tetragonal magnesium cadmium zinc sulfide (Mg$_{2}$CdZnS$_{4}$) (P-4m2, no. 115) by PBEsol → isotropically averaged refractive index n(λ → ∞) 2.251, birefringence n$_{∥}$ − n$_{⊥}$ relative to the optic axis -0.022
tetragonal beryllium zinc sulfide (BeZnS$_{2}$) (I-42d, no. 122) by PET-OMAD-S (machine-learned potential) (remark: without LO-TO splitting) → highest phonon wavenumber at q = 0 (without LO–TO splitting) 567 cm⁻¹
orthorhombic barium platinum oxide (Ba$_{2}$PtO$_{4}$) (Cmmm, no. 65) by PBEsol (remark: doubtful: two programs disagree under PBEsol) → formation energy from the elements -1.83 eV atom⁻¹
rhombohedral cesium sodium lithium antimonide (CsNaLiSb) (R3m, no. 160) by r2SCAN → CBM effective mass 0.19 m_0
tetragonal dimanganese phosphide (P4/nmm, no. 129) by HSE06 (remark: not the ground state; doubtful) → bulk modulus B$_{0}$ 71 GPa
rhombohedral potassium lutetium thallium iodide (K$_{2}$LuTlI$_{6}$) (R3, no. 146) by r2SCAN (remark: without LO-TO splitting) → highest phonon wavenumber at q = 0 (without LO–TO splitting) 120 cm⁻¹
orthorhombic As$_{2}$GaIn$_{3}$N$_{2}$ (Amm2, no. 38) by r2SCAN → formation energy from the elements -0.04 eV atom⁻¹
tetragonal Al$_{4}$As$_{3}$GaP$_{2}$ (I-4m2, no. 119), +0.75% uniaxial strain along [110] by PBEsol → cell volume per atom 21.8 Å3/atom
HfWO4 (Cmmm) by RPA@r2SCAN → formation energy from the elements -2.63 eV atom⁻¹
cubic molybdenum gallium germanide (Mo$_{6}$GaGe) (Pm-3, no. 200) by r2SCAN → polycrystalline longitudinal elastic wave velocity v$_{l}$ 6.529 km s⁻¹, transverse sound velocity v$_{t}$ of the polycrystalline aggregate 3.616 km s⁻¹, Debye temperature (elastic) 485.4 K
tetragonal silver titanium telluride (Ag$_{4}$TiTe$_{4}$) (I-42m, no. 121) by PBEsol+DMFT → largest screened d-shell local moment in the paramagnetic phase 0.000 μ_B, maximum instantaneous local moment of a d shell 1.599 μ_B
tetragonal Ta-V-Pt compound TaVPt$_{2}$ (P4/mmm, no. 123) by r2SCAN → lattice constant a 2.736 angstrom, c-axis length 4.026 angstrom, mass density 17.14 g/cm^3, average nearest-neighbor distance 2.736 angstrom, mean bond length at the V site for 12-fold coordination 2.773 angstrom, mean bond length at the Ta site for 12-fold coordination 2.773 angstrom